Simulation summary

Q: What does DFT (LDA) give for a (101)-oriented slab of SrFe2As2 (strontium iron arsenide) (about 8 Å thick) (remark: doubtful)?
A: The N(E) within ~0.2 eV of E_F is 0.917 states/eV per atom.

Task: estimate the HSEsol result for LaZnSbO in P4/nmm.
Answer: calculated band gap 0.64 eV

Task: estimate the DFT-PBEsol result for Pt3Se4S2 in No. 146.
Answer: cell length a 6.400 Å, length of lattice vector c 14.52 Å, ρ 9.334 g cm⁻³, average distance from each atom to its closest neighbor 2.451 Å and avg. distance from Se to its 3 NNs 2.500 Å

Q: What does DFT-PBE give for a HfTiGeSi3(1 0 0) slab in No. 5 (8.6 Å film) (remark: doubtful: it includes the strain energy of another functional's geometry)?
A: The surface formation energy is 1.59 J/m^2.

Task: estimate the PW91 result for an In2BAs3(1 0 0) slab in No. 44 (7.8 Å film).
Answer: surface formation energy 0.36 J/m^2

Task: estimate the DFT (r2SCAN) result for the (1 1 0) face of ZrSnS4 (zirconium tin sulfide) in No. 74 (10.2 Å film).
Answer: calculated smallest direct gap 1.484 eV

Task: estimate the DFT-PBEsol result for a neutral Se vacancy defect in ordered CdTe0.25Se0.75 in No. 215 (32-atom cell, from the pure elements).
Answer: defect formation enthalpy ΔH_f 2.64 eV

Q: What does PBE+D3(BJ) give for K2FCl in No. 28 (remark: doubtful)?
A: The hole effective mass (harmonic mean over directions) is 4.768 m_0.

Task: estimate the DFT (LDA) result for the (0 0 1) face of NaCl (sodium chloride) (5.6 Å film) (remark: doubtful: it includes the strain energy of another functional's geometry).
Answer: surface formation energy 0.24 J/m^2
When it is measured, the surface energy is 0.3 J/m² ((001) face, extrapolated to 0 K, cleavage or contact angle).

Q: What does DFT (r2SCAN) give for a Ti-for-Zr substitution in Zr2CN in No. 166 (1 in 14)?
A: The N(E) within ~0.4 eV of E_F is 0.249 states/eV per atom.

Task: estimate the DFT (LDA) result for In substituting for Sn in PbSnF4 in C2221 (1 in 4) (remark: doubtful).
Answer: total spin magnetic moment of the cell 1 μB

Task: estimate the DFT-PBEsol result for a neutral Li vacancy defect in Li-Au compound LiAu2 in No. 164 (under +1.2% of biaxial strain in the (0001) plane ({111} on the underlying cubic axes), 27-atom cell) (remark: doubtful).
Answer: N(E) within ~0.4 eV of E_F 0.224 states/eV per atom

Task: estimate the DFT-PBE result for a (10-10)-oriented slab of Ru (about 12 Å thick).
Answer: calculated band gap 0.00 eV

Q: What does DFT-PBE give for a GeSi3C3Sn(11-20) slab in No. 156 (5.1 Å film)?
A: The average distance from each atom to its closest neighbor is 1.938 Å, the z_max − z_min of the slab's atomic positions is 4.889 Å and the shortest interatomic distance is 1.728 Å.

Q: What does PBE+D3 give for the (100) surface of SnSiO4 in P-421m (6.8 Å film)?
A: The valence band maximum below the vacuum level is 7.77 eV.

Q: What does r2SCAN+D3(BJ) give for a sheet of Zr2SSe3 in Cm (1 layer)?
A: The CBM depth below vacuum is 5.17 eV.

Task: estimate the DFT-PBEsol result for a neutral Li interstitial in zinc-blende BeSe in F-43m (54-atom cell, Se-rich) (remark: doubtful).
Answer: defect formation enthalpy ΔH_f 1.18 eV

Task: estimate the DFT-PBE result for SnGeSb2TeSe4 in No. 8.
Answer: formation energy per atom -0.22 eV per atom

Task: estimate the DFT-PBEsol result for PdSe2 (palladium selenide) in No. 205.
Answer: formation energy per atom -0.29 eV per atom

Task: estimate the DFT-PBE result for a Hf-for-Ti substitution in C54 TiSi2 in No. 70 (1 in 12).
Answer: N(E) within ~0.4 eV of E_F 0.366 states/eV per atom

Task: estimate the DFT-PBEsol result for La4AgHgCu2Sb8 in I-42m.
Answer: formation energy per atom -0.71 eV per atom

Q: What does DFT-PBEsol give for HfSn3Si2Ge2O16 in No. 25?
A: The conduction-band effective mass is 0.27 m_0.

Q: What does DFT (LDA) give for a neutral Pb-on-Te antisite in PbCdSeTe in No. 160 (28-atom cell)?
A: The total spin magnetic moment of the cell is 0.004 μB and the maximum atom-resolved spin moment is 0.000 μB.

Task: estimate the DFT-PBE result for Sn substituting for Ga in LiGaTe2 in R3m (1 in 7).
Answer: N(E) within ~0.4 eV of E_F 0.145 states/eV per atom

Task: estimate the rev-vdW-DF2 result for the (110) surface of ZrTiGe2Si2 in F222 (11.0 Å film).
Answer: calculated band gap 0.00 eV

Q: What does AM05 give for a neutral Cd vacancy in PbCdTe2 in R-3m (28-atom cell, from the pure elements) (remark: doubtful: it includes the strain energy of another functional's geometry)?
A: The defect formation enthalpy ΔH_f is 1.17 eV.

Task: estimate the DFT (LDA) result for the (11-20) face of TaN (tantalum nitride) in No. 187 (5.8 Å film).
Answer: surface formation energy 3.57 J/m^2

Q: What does vdW-DF-C09 give for a TiBrCl(1 0 0) slab in No. 129 (11.0 Å film)?
A: The net spin moment is 0.67 μ_B/atom.

Q: What does PET-MAD-S 1.6 (machine-learned potential) give for Ga4P3N in No. 215?
A: The cell volume per atom is 17.7 Å³ per atom.

Task: estimate the SevenNet-0 (machine-learned potential) result for the Mo-W-Re compound MoW2Re in No. 40.
Answer: formation energy per atom -0.13 eV per atom

Q: What does WC give for a Cu-for-Zn substitution in CdZnSSe in No. 156 (1 in 9) (remark: doubtful)?
A: The total spin magnetic moment of the cell is 0.474 μB and the maximum atom-resolved spin moment is 0.089 μB.

Q: What does DFT (LDA) give for the (001) surface of MgPb in Pmma (21.4 Å film)?
A: The work function is 3.79 eV.